First-principles data

With MACE-MPA-0 (machine-learned potential), we obtain for ordered In₀.₅Ga₀.₅Bi (P-4m2, no. 115) a V/N of 29.7 Å3/atom.
With PBE+D3(BJ), we obtain for HfNbSe₄ (P2/m, no. 10) a V/N of 22.1 Å3/atom.